Simulation summary

Q: What does PET-OMAD-S (machine-learned potential) give for Cu2CaGeS4 (I-42m)?
A: The elastic constant C44 is 28.14 GPa, the Poisson's ratio (Hill average) is 0.361, the longitudinal speed of sound in a polycrystal is 4.814 km/s, the transverse speed of sound in a polycrystal is 2.245 km/s and the elastic Debye temperature is 278.2 K.

Task: estimate the PET-OMat-S (machine-learned potential) result for MgPd2Cd3 (P6/mmm).
Answer: elastic constant C44 30.43 GPa, Poisson's ratio (Hill average) 0.404, longitudinal speed of sound in a polycrystal 3.453 km/s, transverse speed of sound in a polycrystal 1.386 km/s and elastic Debye temperature 169.3 K